Calculated properties

Sr₃Si₂Sb₄ [#15] | r²SCAN | Sb-site bond distance averaged over the first neighbor shell 2.597 Å